Computed values

formula & space group & method & result \\
\hline
RaMnF5 & P212121 & r2SCAN+U & heat of formation -3.43 eV atom⁻¹ \\
Ba2RhO4 & I4/mmm & DFT-r2SCAN & elastic shear modulus 50.1 GPa; E-modulus 132 GPa; negative ratio of transverse to axial strain 0.32; ρ$_{calc}$ 6.86 g/cm3; incompressibility K 118 GPa; universal elastic anisotropy index 0.41 \\
Sc$_{5}$KS$_{8}$ & #12 & DFT-r2SCAN & b-axis hole mass m$_{h}$,b 0.51 m0; m* of holes at 4° from the normal to (100) 0.63 m0; hole effective mass m$_{h}$* at 4° from [001] 3.0 m0 \\
MgB & R-3m & DFT-r2SCAN & Im ε$_{inter}$ at ħω = 0.5 eV 21; Im ε$_{inter}$ at ħω = 0.75 eV 28; Im ε$_{inter}$ at ħω = 1 eV 43; Im ε$_{inter}$ at ħω = 1.25 eV 39; Im ε$_{inter}$ at ħω = 1.5 eV 16; Im ε$_{inter}$ at ħω = 2 eV 6.6 \\
WNi12Al3 & P4/mmm & DFT-r2SCAN & saturation magnetisation μ_0M_s 0.072 T; spin polarization P at the Fermi energy -53 % \\
GaAu$_{4}$Sr$_{2}$Si$_{3}$ & #115 & DFT-r2SCAN & avg. Bader charge (Sr) 1.42 e; avg. Bader charge (Au) -1.06 e; avg. Bader charge (Ga) 0.41 e; avg. Bader charge (Si) 0.33 e \\
YRbFr$_{2}$Br$_{6}$ & #225 & r2SCAN+rVV10 shifted to the HSE06 gap & E$_{onset}$ (direct absorption, α = 10/μm) 5.74 eV; direct-transition absorption coefficient α(589 nm) 0.00 per μm; ideal solar cell efficiency η (thickness L = 0.5 μm, direct absorption) 0.0 % \\
Cr$_{2}$BaNaF$_{9}$ & #14 & r2SCAN+U & electron effective mass 20.00 m0 \\
In$_{2}$Zr$_{3}$Sc$_{3}$ & #47 & DFT-r2SCAN & Sc 3d PDOS at E$_{F}$ (states/eV/Sc atom) 0.69; Zr 4d PDOS at E$_{F}$ (states/eV/Zr atom) 0.95; In 5s PDOS at E$_{F}$ (states/eV/In atom) 0.008; In 5p PDOS at E$_{F}$ (states/eV/In atom) 0.16 \\
Bi$_{2}$Na$_{2}$K$_{3}$Rb & #156 & r2SCAN+rVV10 shifted to the HSE06 gap & ordinary refractive index at 589 nm 3.83; c-axis refractive index at 589 nm 3.37 \\
AcLiO$_{2}$ & #63 & DFT-HSE06 & calculated energy band gap 4.02 eV \\
Lu3Y13O24 & P1 & DFT-r2SCAN & calculated minimum direct band gap 4.42 eV \\